DFT results

Calculations on K substituting for Cs in CsMnI3 in P63/mmc (1 in 6) with PBEsol yield a total spin magnetic moment of the cell of 0.000 μB and a maximum local spin moment of 4.337 μB. Calculations on a neutral V_Te center in Li2GeTeO6 in No. 146 (40-atom supercell) with PBEsol yield a total spin magnetic moment of the cell of 6 μB and a maximum local spin moment of 0.758 μB. Calculations on a neutral V_Br center in rutile-type CaBr2 (24-atom supercell) with PBEsol yield a total spin magnetic moment of the cell of 1 μB and a maximum local spin moment of 0.032 μB. Calculations on a P_O center (site 1 of 2) in ordered Sn0.5Si0.5O2 in No. 20 (site fraction 1/16) with WC yield a total spin magnetic moment of the cell of 1 μB and a maximum local spin moment of 0.761 μB. With PBE+D3, we obtain for a neutral V_K center in hieratite (K2SiF6) (36-atom supercell) a total spin magnetic moment of the cell of 0.999 μB and a maximum local spin moment of 0.049 μB. Calculations on a N_O center in WO3 in No. 221 (16.7% N substitution) with PBE yield a total spin magnetic moment of the cell of 1 μB and a maximum local spin moment of 0.481 μB. With LDA, we obtain for a neutral N_i center in Nb2Li16N8O in No. 148 (27-atom supercell) a total spin magnetic moment of the cell of 1 μB and a maximum local spin moment of 0.382 μB. With PBEsol, we obtain for a neutral V_Ga center (next to 4 P) in Ga3P2As in No. 156 (24-atom supercell) a total spin magnetic moment of the cell of 1.08 μB and a maximum local spin moment of 0.122 μB. With PBEsol, we obtain for a neutral V_Sc center (site 3 of 4) in AlInSc4N6 in No. 8 (36-atom supercell) (remark: doubtful) a total spin magnetic moment of the cell of 0.474 μB and a maximum local spin moment of 0.047 μB. With PBEsol, we obtain for a Ni_Mn center in MnNaSb in No. 129 (site fraction 1/8) (remark: doubtful: the moment doesn't fit the electron count, so bands are partly filled on this k-mesh) a total spin magnetic moment of the cell of 3.238 μB and a maximum local spin moment of 3.529 μB. With PBE, we obtain for a neutral V_Sc center in ordered Sc0.5Al0.5N in No. 31 (32-atom supercell) a total spin magnetic moment of the cell of 2.991 μB and a maximum local spin moment of 0.519 μB. Calculations on a Bi_Ti center in cubic TiSrO3 in No. 221 (site fraction 1/8) with PBEsol+U (remark: doubtful) yield a total spin magnetic moment of the cell of 0.407 μB and a maximum local spin moment of 0.093 μB. With LDA, we obtain for a neutral Sn_I center in SnCs2I6 double perovskite (36-atom supercell) (remark: doubtful) a total spin magnetic moment of the cell of 0.000 μB and a maximum local spin moment of 0.000 μB. Calculations on an Al_Si center (6-fold site) in spinel Si3N4 (site fraction 1/12) with PBE (remark: doubtful: the moment doesn't fit the electron count, so bands are partly filled on this k-mesh) yield a total spin magnetic moment of the cell of 0.505 μB and a maximum local spin moment of 0.062 μB. With PBE, we obtain for a neutral Hg vacancy (next to 1 S and 3 Se) in Hg2Zn3S2Se3 in Cm (30-atom cell) (remark: doubtful) a total spin magnetic moment of the cell of 0.211 μB and a maximum local spin moment of 0.034 μB. With HSE06, we obtain for a neutral V_As center (site 2 of 2) in In3PAs2 in No. 156 (24-atom supercell) (remark: doubtful) a total spin magnetic moment of the cell of 0.500 μB and a maximum local spin moment of 0.050 μB. Calculations on a P_O center (site 7 of 8) in ordered Mg0.125Zn0.875O in No. 156 (site fraction 1/24) with PW91 yield a total spin magnetic moment of the cell of 1 μB and a maximum local spin moment of 0.467 μB. Calculations on a neutral V_La center (site 1 of 2) in YLuLa2O6 in No. 6 (30-atom supercell) with PBEsol yield a total spin magnetic moment of the cell of 3 μB and a maximum local spin moment of 0.450 μB. With r²SCAN, we obtain for a Fe_Mn center (site 1 of 2) in Mn3Cs2S4 in No. 72 (16.7% Fe substitution) (remark: not the ground state) a total spin magnetic moment of the cell of 29 μB and a maximum local spin moment of 4.379 μB. With PBEsol, we obtain for La substituting for Sr in Sr2ZrTiO6 in I4/m (1 in 8) (remark: doubtful) a total spin magnetic moment of the cell of 0.355 μB and a maximum local spin moment of 0.060 μB. Calculations on a neutral Pb_Se center in ordered PbS0.5Se0.5 in No. 129 (32-atom supercell) with PBE (remark: doubtful) yield a total spin magnetic moment of the cell of 0.288 μB and a maximum local spin moment of 0.137 μB. With LDA, we obtain for Fe substituting for Mo in WMoS3Se in P3m1 (1 in 4) a total spin magnetic moment of the cell of 2 μB and a maximum local spin moment of 1.687 μB. Calculations on a neutral V_La center in rhombohedral FeLaO3 (30-atom supercell) with PBE yield a total spin magnetic moment of the cell of 0.996 μB and a maximum local spin moment of 3.561 μB. With PBE, we obtain for a neutral V_Br center in vacancy-ordered double perovskite PtRb2Br6 (36-atom supercell) a total spin magnetic moment of the cell of 0.997 μB and a maximum local spin moment of 0.447 μB. Calculations on a Ga_Si center (next to 3 N and 1 O) in BaSi6N8O in No. 8 (site fraction 1/12) with r²SCAN yield a total spin magnetic moment of the cell of 0.999 μB and a maximum local spin moment of 0.171 μB. With r²SCAN, we obtain for a Cl_S center (site 8 of 8) in ZnS in No. 156 (12.5% Cl substitution) (remark: doubtful: the moment doesn't fit the electron count, so bands are partly filled on this k-mesh) a total spin magnetic moment of the cell of 0.510 μB and a maximum local spin moment of 0.156 μB. Calculations on a neutral V_Cu center (next to 4 As, 4 Co and 1 Sb) in Co2Cu2AsSb in No. 99 (24-atom supercell) with PBE (remark: doubtful) yield a total spin magnetic moment of the cell of 1.062 μB. With mBJ, we obtain for N substituting for O in Al2O3 in R-3 (1 in 24) a total spin magnetic moment of the cell of 1 μB and a maximum local spin moment of 0.579 μB. Calculations on a neutral Cu_i center in Ti2ZrHfO8 in No. 82 (24-atom supercell) with HSE06 (remark: doubtful) yield a total spin magnetic moment of the cell of 0.998 μB and a maximum local spin moment of 0.813 μB. With PBE+D3(BJ), we obtain for a neutral V_Mo center in MoW3S7Se in No. 156 (48-atom supercell) (remark: doubtful: the moment doesn't fit the electron count, so bands are partly filled on this k-mesh) a total spin magnetic moment of the cell of 1.692 μB and a maximum local spin moment of 0.197 μB. With PBE, we obtain for a neutral V_As center (next to 1 Ga and 3 In) in ordered In0.5Ga0.5As in No. 160 (32-atom supercell) (remark: doubtful) a total spin magnetic moment of the cell of 0.264 μB and a maximum local spin moment of 0.015 μB. With r²SCAN, we obtain for a neutral V_Na center in Na3OCl in No. 221 (35-atom supercell) a total spin magnetic moment of the cell of 1 μB and a maximum local spin moment of 0.349 μB.